## reaction Ir(acac)(CO)2(g) + 3 (CH3)2NNH2(g) → Ir(s) + 3 CH3NCH2(g) + 3 HCN(g) + 4 CO(g) + 13/2 H2(g), acac: acetylacetonate
ωB97M-V with measured sublimation enthalpies results
remark: this method missed its lab check
Δ_rH(298 K): 6.93 eV

## perovskite (SrTiO3)_4 containing 1 Ti-site Ta and 1 O-site N, lowest arrangement found, stress-free, space group P4, pseudocubic axes a ≤ b ≤ c
DFT (PBEsol) results
remark: not checked against measurements
unit-cell dimension a: 3.890 Å
lattice constant b: 3.890 Å
lattice constant c: 3.993 Å
volume per formula unit: 60.43 Å3
average inter-octahedral bond angle at the shared anions: 169.4 degrees

## diamond cubic Si in Fd-3m, No. 227, Ga_Si–C_i complex, net spin 1 μB at charge 0 and 0 μB at charge -1, in a metastable form at charge 0
HISS results
remark: such values missed their lab check
photon energy of vertical emission on electron capture at charge 0, if radiative: 0.39 eV
vertical photoionization energy for electron emission from charge state -1: 0.67 eV
vertical optical emission energy, defect to valence band, charge -1 before capture: 0.76 eV
E_abs for hole photoemission to the valence band from q = 0 (vertical): 1.03 eV

## a-Si3N4 with 4.3 NH2/nm² and 4.3 NH/nm², reaction N-H* + Ru(tmm)(CO)3 → N-Ru(CO)3(tmm·H)* (Ru(tmm)(CO)3 = tricarbonyl(trimethylenemethane)ruthenium) at a full inhibitor layer of benzoic acid (bound by PhCOOH + NH2* → C7H5O2* + NH3; 4.3 per nm²), less one molecule per cell,, 1.16 nm² cell, gas at 10 Pa
transition-state theory on optB88-vdW//r²SCAN+rVV10 results
remark: not checked against measurements; from a constrained structure, not a true saddle; its edge-sharing tetrahedra may be unusually reactive; one patch of a glass that a learned potential made; the slab has a lower form; the true top may be higher; with estimated vibrations
log10 of the rate constant from the adsorbed state in s⁻¹ at 250 °C: -13.4

## orthorhombic Si2 Ti1 in Fddd, No. 70, cleavage fracture on (101) planes, C54 structure, axes b < a < c, cut between atomic planes 1.03 Å apart, with Si outermost on both sides
PBEsol on rescaled r²SCAN geometries results
remark: not checked against measurements
Griffith work of fracture after relaxation in a 1×1 in-plane cell (both fracture surfaces together): 4.55 J/m²
ideal work of separation W_sep to create two unrelaxed surfaces: 4.65 J/m²
peak cohesive stress in unrelaxed cleavage, approximated by the stress at r2SCAN's peak-stress opening: 33.0 GPa

## zinc-blende InP in F-43m, O on P's site
DD-RSH-CAM results
remark: this method missed its lab check
highest thermodynamically stable charge state: 1 e
lowest stable charge state: -1 e

## atomic F adsorbed on Ge(111), with one Cl on each top Ge atom, coverage 0.80 per nm²
r²SCAN+rVV10 results
remark: the gap nearly closes, so it's sensitive to the cell and method
net charge of the adsorbed species by Bader partitioning: -0.75 e
vacuum level shift ΔE_vac due to adsorption: 0.08 eV
magnitude of the net Hirshfeld spin moment on the adsorbate: 0.02 μB

## H2S adsorbed on bare Mo(110), coverage 0.89 per nm², intact
vdW-DF2 results
remark: at best metastable, as a reacted form is lower in r2SCAN+rVV10
minimum S-Mo distance between adsorbate S and surface Mo: 2.57 Å

## amorphous Ga-Zn oxide (Ga:Zn = 1:2), O atom (bonded to 1 Ga and 3 Zn; 3.32 Å from the defect) at an O vacancy (charge +2; the missing O was bonded to 2 Ga and 2 Zn; nearest metals Ga at 2.1 Å, Zn at 2.4 Å, Zn at 2.8 Å, Ga at 3.0 Å and Zn at 3.4 Å)
r2SCAN meta-GGA results
remark: such values missed their lab check; a learned potential made the glass; includes a lasting rearrangement of the glass
¹⁷O QCC (C_Q): 2.52 MHz
quadrupole asymmetry parameter η: 0.24

## antipolar orthorhombic HfO2 (space group Pbca) with substitutional yttrium at 6.25% of cation sites, charge-compensating vacancies at 1.56% of O sites and uncompensated vacancies at another 1.56% of O sites, stress-free, one quasi-random Hf30Y2O62 cell
r²SCAN+rVV10 results
remark: not checked against measurements
shortest pseudocubic lattice parameter: 5.022 Å
length of the middle pseudocubic axis: 5.059 Å
longest pseudocubic lattice parameter: 5.234 Å

## rutile MgF2 in P42/mnm, interstitial P, with the pure elements as reservoirs
rev-vdW-DF2 with HSE06 band edges results
remark: a lower state may be missing; not checked against measurements
defect formation energy at mid-gap: 6.10 eV
q minimizing the formation energy E_f(q) at E_F = E_g/2 above the VBM: 1 e

## otherwise H-terminated Si0.75Ge0.25(001)-(2×1), coherently strained to Si (−1.0% strain), reaction Si2H6(g) → SiH3* + SiH3* (dissociative adsorption) at the two atoms of one dimer (bare Si and bare Si), 2.36 nm² cell
RPBE//r²SCAN+rVV10 results
remark: not checked against measurements; one random arrangement of the alloy
adsorption energy of the reactant before it reacts (negative values mean binding): 0.16 eV
reaction energy ΔE, separated reactants → product: -1.85 eV

## monoclinic ZrO2(010) between TiN(001) electrodes with 5.5 more O per nm², interstitial H (2.0 Å into the monoclinic ZrO2(010) from the electrode's outer plane; nearest its centre are H at 0.0 Å, O at 1.0 Å and O at 2.1 Å) in a stack
PBEsol on r²SCAN geometries results
remark: atoms' shifts narrowly missed their lab check; one small model of the interface
initial-state Zr 3d binding energy shift due to the defect, for a single atom 2.8 Å from the defect centre: 0.00 eV
mean defect-induced chemical shift of the oxygen 1s binding energy (initial state, 2 atoms at 2.9 Å from the defect centre): 0.05 eV
initial-state Ti 2p binding energy shift due to the defect, for a single atom 2.9 Å from the defect centre: 0.02 eV
initial-state N 1s binding energy shift due to the defect, for a single atom 3.0 Å from the defect centre: 0.05 eV
initial-state O 1s binding energy shift due to the defect, for a single atom 3.0 Å from the defect centre: -0.01 eV
initial-state Ti 2p binding energy shift due to the defect, for a single atom 3.3 Å from the defect centre: 0.02 eV

## β-Ga2O3, Sb_Ga, octahedral Ga site, charge +2
r2SCAN meta-GGA results
smallest eigenvalue of the on-site force-constant matrix of Sb: 32.5 eV/Å²
intermediate principal value of the onsite force-constant tensor Φ_ii of the antimony atom: 39.5 eV/Å²
largest eigenvalue of the on-site force-constant matrix of Sb: 43.1 eV/Å²

## reaction AlH2* + CuI* → AlH2I* + Cu* on the Al-terminated θ-CuAl2(001) surface
RPBE//rev-vdW-DF2 results
remark: this method puts whole depositions too far uphill; the surface itself rearranges
reaction energy with each species adsorbed separately: 0.37 eV

## imidazole adsorbed on hydroxylated monoclinic HfO2(-111), with 2.3 terminal OH and 2.3 bridging OH per nm², coverage 0.76 per nm², intact
HSE06-D3//r²SCAN+rVV10 results
remark: not checked against measurements
adsorption energy, negative when adsorption is favourable: -1.64 eV

## (100) surface of non-polar orthorhombic (Pbcn) Hf0.5Zr0.5O2, with water at a chemical potential of -1.0 eV from a free molecule's energy at 0 K, lowest termination found
r²SCAN+rVV10 results
remark: this method missed its lab check
surface energy: 1.06 J/m²

## amorphous SiO2 with a surface OH density of 4.1 nm⁻², band of the bend of OH bonded to Si (the 3rd highest in wavenumber of 3 such; 4 modes per cell) at the reacting site before the step O-H* + SiMe3Cl → O-SiMe3* + HCl, 1.5 nm² cell
DFT (PBEsol) results
remark: such values missed their lab check in r2SCAN+rVV10; one small patch, and a learned potential made the glass
harmonic band position averaged over modes with intensities as weights: 854 cm^-1

## O vacancy with added Cl near the interface of orthorhombic Hf0.5Zr0.5O2(100) on amorphous SiO2, 0.7 Å into the orthorhombic Hf0.5Zr0.5O2 from interface 1
HISS results
remark: one site in one model; the same calculation in HSE06 missed its lab check
thermodynamic transition level (+1/0) with respect to the valence band maximum of orthorhombic Hf0.5Zr0.5O2: 5.93 eV
thermodynamic transition level (0/-1) with respect to the valence band maximum of orthorhombic Hf0.5Zr0.5O2: 6.29 eV

## cubic La2O3, Si_La, on the 24d site with 6 O neighbours at a mean 2.45 Å
r2SCAN meta-GGA results
remark: this charge state isn't settled
nearest-neighbor Si-O distance (charge state +1): 1.68 Å
Si displacement from the ideal lattice site, charge state +1: 0.38 Å
nearest-neighbor Si-O distance (charge state -1): 1.75 Å
Si displacement from the ideal lattice site, charge state -1: 0.71 Å

## amorphous InGaZnO4 (cooled at 3 K/ps), O atom (bonded to 1 In and 2 Ga; 2.77 Å from the defect) at an O vacancy (charge 0; the missing O was bonded to 2 In and 1 Ga; nearest metals Ga at 1.6 Å, In at 1.8 Å, In at 2.4 Å, Ga at 3.3 Å and Zn at 3.4 Å)
r2SCAN meta-GGA results
remark: not checked against measurements; a learned potential made the glass; with the core hole its sign may differ
O 1s binding energy shift without final-state effects, relative to the O average in the defect-free film: -0.51 eV
defect-induced initial-state shift in the O 1s binding energy of the same atom: -0.06 eV

## one Xe atom on free-standing graphene with a six-atom hole (one ring) whose 6 rim atoms each carry one H
RPBE-D3(0) on r²SCAN+rVV10 geometries results
remark: r2SCAN+rVV10 missed its lab check on the few such cases measured; partly strain, at r2SCAN+rVV10's lattice constant
permeation TS energy (gas-phase reference): 3.82 eV
energy difference between the permeation transition state and the physisorbed state: 4.00 eV

## orthorhombic N5 Ta3 in Cmcm, No. 63, Ni_Ta, on the 8f site with 6 N neighbours at a mean 2.09 Å
DD-RSH-CAM results
remark: a further charge may be stable; this method missed its lab check
highest thermodynamically stable charge state: 0.00 e
lowest stable charge state: -3 e

## hexagonal Hg2 Sr1 in P6/mmm, No. 191, r2SCAN structure
PBEsol + Boltzmann transport with a constant mean free path results
remark: the same calculation in r2SCAN missed its lab check; the lattice has imaginary phonons at 295 K in one or more functionals
apparent Hall density at T = 295 K based on the magnitude of the average R_H: 8.10 ×10²² cm⁻³
ratio of Hall mobility to mean free path (in nm) at 295 K: 0.505 cm2/V·s

## the reaction C2H4* → 2 CH2* on Ru(10-11)
rev-vdW-DF2 results
remark: this method missed its lab check
forward activation barrier from the adsorbed reactant: 0.82 eV
energy of the activated complex relative to the reactant in the gas phase: -0.82 eV

## layered hexagonal (held flat) GaN with Gd on 16.7% of the cation sites, clamped to the wurtzite phase's (0001) plane at -2% biaxial strain, one quasi-random Ga40Gd8N48 cell
r2SCAN meta-GGA results
remark: not checked against measurements
relative energy with respect to the wurtzite film: 507.4 meV per formula unit

## pristine W(110), reaction MoCl5 → MoCl4* + Cl* at a full inhibitor layer of diethyl disulfide (bound by Et2S2 → 2 C2H5S*; 2.7 per nm²), less one molecule per cell,, 1.48 nm² cell, gas at 10 Pa
transition-state theory on optB88-vdW//r²SCAN+rVV10 results
remark: not checked against measurements; from a constrained structure, not a true saddle; the inhibitors move aside, over an unknown barrier; the product can fall back, so it assumes a further step that takes 1 s; with estimated vibrations
log10 of the net rate per site in s⁻¹ at 250 °C, for this reaction in the absence of competing ones: -4.5
log10 of the net rate per site in s⁻¹ at 400 °C, for this reaction in the absence of competing ones: -3.3
log10 of the net rate per site in s⁻¹ at 550 °C, for this reaction in the absence of competing ones: -2.5

## gas-phase reaction SiCl3(CH2CH2CH3) + HOSiH2OSiH2OH → SiCl2(CH2CH2CH3)(OSiH2OSiH2OH) + HCl, second reactant: a molecular model of a pair of neighbouring silanols; surface modeled: silica
ωB97X-D3(BJ) results
bond length r(Si–Cl) (reactant 1, reacting bond): 2.04 Å
first-reactant Mayer bond order for the Si–Cl bond that undergoes reaction: 1.20
Hirshfeld charge of Si in the first reactant: 0.36 e
H-O distance (shorter reacting bond in the second reactant): 0.96 Å
H-O Mayer bond order (shorter reacting bond in the second reactant): 0.94
H-O distance (longer reacting bond in the second reactant): 0.97 Å

## gaseous CHCCHCHCHO, 10 Pa in 100 Pa of N2
unimolecular rate theory on ωB97M-V//PBE0-D3(BJ) results
remark: this method missed its lab check on main-group rates; faster routes may be missing
decadic logarithm of the maximum total rate coefficient for single-step unimolecular decomposition in s⁻¹ at 100 °C: -30.5
decadic logarithm of the maximum total rate coefficient for single-step unimolecular decomposition in s⁻¹ at 200 °C: -20.5
decadic logarithm of the maximum total rate coefficient for single-step unimolecular decomposition in s⁻¹ at 300 °C: -13.9
decadic logarithm of the maximum total rate coefficient for single-step unimolecular decomposition in s⁻¹ at 400 °C: -9.2
T at which k_uni,max = 0.01 s⁻¹ (upper bound, all one-step unimolecular decomposition channels): 650 °C

## zinc-blende GaAs in F-43m, interstitial Ru, in its lowest form at each charge
r2SCAN meta-GGA results
V_rel (q = 0): 9.7 Å3
formation energy sensitivity to equibiaxial tensile strain in the (001) plane for the defect with charge 0, ∂E_form/∂ε: -50 meV/%
dE_f/dε (uniaxial stress ∥ [110], tensile ε > 0, q = 0): -25 meV/%

## tetragonal As1 Ta1 in I41md, No. 109, freestanding (112) thin film (t = 1.8 nm), 16 atomic layers, unlike faces with the top one Ta-terminated
r2SCAN meta-GGA results
remark: magnetic here, unlike the bulk, perhaps spuriously
relaxed d_1,2 (top layer = 1, negative for inverted layer order): -0.163 Å
relaxed d_2,3 (top layer = 1): 2.067 Å
relaxed d_3,4 (top layer = 1): 0.554 Å

## non-crystalline In-Zn oxide of metal composition In:Zn = 2:1, O atom (bonded to 2 In and 1 Zn at 1.99 to 2.11 Å), defect-free, quenched sample 2
r²SCAN with semicore states results
remark: such values missed their lab check; a learned potential made the glass
¹⁷O QCC (C_Q): 5.29 MHz